DFT results

crystal	space group	method	mean atomic volume [Å^3/atom]
Mn5Pd	P-62m	DFT (PBEsol)	11.0